First-principles data

orthorhombic ordered W0.5Mo0.5 (space group Cmmm, No. 65), (111) slab; r²SCAN; work function φ: 4.71 eV
Mn3Si (space group I-4), (001) surface; r²SCAN; work function φ: 4.21 eV
monoclinic Mg2Ag5 (space group C2/c, No. 15), (11-3) slab; r²SCAN; work function φ: 4.11 eV
tetragonal LaPdIn5 (space group P4/mmm, No. 123), (102) slab; r2SCAN+rVV10; work function φ: 3.90 eV
tetragonal Cs4O (space group I41/amd, No. 141), (100) slab; r2SCAN+rVV10; work function φ: 1.87 eV
tetragonal Nb2Co (space group I4/mcm, No. 140), (111) slab, no spin; r²SCAN; work function φ: 4.11 eV
orthorhombic Sr5Rh14B10 (space group Fmmm, No. 69), (011) slab; r²SCAN; work function φ: 3.47 eV
orthorhombic Sc6Ni2In (space group Immm, No. 71), (101) slab, no spin; r²SCAN; work function φ: 3.84 eV
Zr3In (space group Pm-3m), (110) surface; r²SCAN; work function φ: 3.92 eV
tetragonal Fe2Co4GaSi (space group P4/mmm, No. 123), (001) slab; r²SCAN; work function φ: 4.15 eV
Fe2Zn (space group P-3m1), (01-11) surface; r2SCAN+rVV10; work function φ: 4.70 eV
tetragonal HgTeSe2 (space group P42/ncm, No. 138), (001) slab; r2SCAN+rVV10; work function φ: 4.23 eV
W6Mo (space group R-3), (10-11) surface; r²SCAN; work function φ: 4.22 eV
trigonal BaSn2 (space group P-3m1, No. 164), (01-11) slab; r²SCAN; work function φ: 3.69 eV
MgPd6Ga (space group Cmmm), (221) surface; r²SCAN; work function φ: 4.74 eV
tetragonal Tc8Rh (space group I4/mmm, No. 139), (411) slab; r²SCAN; work function φ: 4.47 eV
C54 titanium disilicide, (011) slab; r²SCAN; work function φ: 4.95 eV [measured: TiSi2 (Fddd): work function 3.95 eV]
orthorhombic LaIrCu (space group Imma, No. 74), (013) slab; r²SCAN; work function φ: 2.86 eV
tetragonal dizirconium silicide (space group I4/mcm, No. 140), (312) slab; r2SCAN+rVV10; work function φ: 3.77 eV
orthorhombic Ti3B4 (space group Immm, No. 71), (001) slab; r²SCAN; work function φ: 3.67 eV
Ta3Si2 (space group P4/mbm), (111) surface; r²SCAN; work function φ: 4.52 eV
monoclinic NiIr3Si2 (space group P21/m, No. 11), (100) slab, no spin; r²SCAN; work function φ: 4.86 eV
CsCl-type LiAg, (211) slab; r²SCAN; work function φ: 3.21 eV
orthorhombic Y2Se5 (space group Cmcm, No. 63), (010) slab; r2SCAN+rVV10; work function φ: 5.57 eV
tetragonal Li2CuSn2 (space group I41/amd, No. 141), (001) slab; r2SCAN+rVV10; work function φ: 3.54 eV
Li2In5 (space group C2/m), (31-1) surface; r²SCAN; work function φ: 3.90 eV
hexagonal Nb2VCo3 (space group P63/mmc, No. 194), (11-20) slab; r²SCAN; work function φ: 4.41 eV
SrIn2P2 (space group P63/mmc), (10-10) surface; r²SCAN; work function φ: 3.24 eV
Fe2Ni (space group Cmcm), (010) surface; r²SCAN; work function φ: 4.59 eV
tetragonal Rh3ZnAl2 (space group P4/mmm, No. 123), (102) slab; r²SCAN; work function φ: 4.53 eV
tetragonal Hf2ZnSb3 (space group P-4m2, No. 115), (113) slab; r²SCAN; work function φ: 4.48 eV
tetragonal Sc3TiPd4 (space group P4/mmm, No. 123), (104) slab; r²SCAN; work function φ: 3.66 eV